Calculated properties

Calculations on a (001)-oriented surface of Ti4Ru3Pt in No. 47 with r2SCAN yield an E_surf of 2.0 J m⁻².

With r2SCAN, we obtain for the (10-11) surface of AgAu3Sc4O8 in R-3m an E_surf of 0.9 J m⁻².

Calculations on the (001) surface of MoZn4In8Sn3Sb15O in Pm with r2SCAN+rVV10 yield an E_surf of 0.8 J m⁻².

With r2SCAN, we obtain for the (221) surface of TaRh2Pt in P4/mmm an E_surf of 2.7 J m⁻².

With r2SCAN, we obtain for a (01-12)-oriented surface of TaZnCN in No. 156 an E_surf of 1.3 J m⁻².

With r2SCAN+rVV10, we obtain for a (13-1)-oriented surface of N3SO2F (fluorosulfuryl azide) in No. 9 an E_surf of 0.2 J m⁻².

With r2SCAN, we obtain for a (0001)-oriented surface of LiBC (lithium borocarbide) in No. 194 (remark: may be polar) an E_surf of 2.1 J m⁻².

With r2SCAN+rVV10, we obtain for the (10-10) surface of Ti9S28 in P321 an E_surf of 0.2 J m⁻².

With r2SCAN, we obtain for a (010)-oriented surface of Zn23Cr7HfGeN32 in No. 8 (no spin) an E_surf of 1.9 J m⁻².

Calculations on the (110) surface of MgZnSnO4 in I-42d with r2SCAN yield an E_surf of 1.6 J m⁻².

Calculations on a (201)-oriented surface of ZrTaIr2SnSb in No. 115 with PBEsol (remark: may be polar) yield an E_surf of 2.1 J m⁻².

Calculations on a (10-10)-oriented surface of CoNi2CuGa6 in No. 156 (no spin) with r2SCAN yield an E_surf of 1.4 J m⁻².

Calculations on a (110)-oriented surface of orthorhombic perovskite strontium zirconate in No. 62 with r2SCAN yield an E_surf of 1.3 J m⁻².

With r2SCAN, we obtain for a (130)-oriented surface of CsCuZrSe3 in No. 63 an E_surf of 0.3 J m⁻².

With r2SCAN, we obtain for the (110) surface of ZnBeSi2N4 in Pc (remark: may be polar) an E_surf of 2.4 J m⁻².

With r2SCAN, we obtain for a (0001)-oriented surface of Ag4CrSn3Te8 in No. 166 an E_surf of 0.4 J m⁻².

With r2SCAN+rVV10, we obtain for a (001)-oriented surface of Hg3As4O12I2 in No. 12 an E_surf of 0.1 J m⁻².

Calculations on a (100)-oriented surface of BiHf7Si7BO32 in No. 25 with r2SCAN+rVV10 (remark: may be polar) yield an E_surf of 1.3 J m⁻².

With r2SCAN, we obtain for a (10-1)-oriented surface of Ca6Sc15Th2HfO32 in No. 6 an E_surf of 1.2 J m⁻².

With r2SCAN, we obtain for the (131) surface of Y2AcSe4 in Cmcm an E_surf of 0.7 J m⁻².

With r2SCAN, we obtain for a (130)-oriented surface of ordered Ga0.2Al0.8N in No. 82 an E_surf of 3.0 J m⁻².

Calculations on a (111)-oriented surface of GdAl3 in No. 221 with r2SCAN yield an E_surf of 1.3 J m⁻².

Calculations on the (210) surface of TlBaSnTaO6 in F-43m with r2SCAN yield an E_surf of 1.1 J m⁻².

Calculations on a (103)-oriented surface of Mg9Sb2Te6 in No. 111 with r2SCAN+rVV10 yield an E_surf of 0.5 J m⁻².

With r2SCAN, we obtain for a (010)-oriented surface of GaAl2P3 in No. 36 an E_surf of 0.9 J m⁻².

Calculations on a (0001)-oriented surface of AlNbO3 in No. 189 with r2SCAN (remark: may be polar) yield an E_surf of 1.3 J m⁻².

Calculations on the (211) surface of LaCu3O4 in Pm-3n with r2SCAN yield an E_surf of 0.8 J m⁻².

With r2SCAN, we obtain for a (10-12)-oriented surface of ScTaRe3Al in No. 186 an E_surf of 2.8 J m⁻².

With r2SCAN+rVV10, we obtain for the (100) surface of ZnGaAlTeSe3 in P1 (remark: may be polar) an E_surf of 0.6 J m⁻².

With r2SCAN, we obtain for a (11-1)-oriented surface of LiAgZn4Al2O8 in No. 7 an E_surf of 0.9 J m⁻².

Calculations on a (111)-oriented surface of Th5AgIn2 in No. 140 with r2SCAN yield an E_surf of 1.1 J m⁻².

With r2SCAN+D4, we obtain for a (010)-oriented surface of YTe3 (yttrium tritelluride) in No. 63 an E_surf of 0.1 J m⁻².